First-principles data

| formula | symmetry | theory | calculated band gap [eV] |
|---|---|---|---|
| YIrAl | Imma | rev-vdW-DF2 | 0.00 |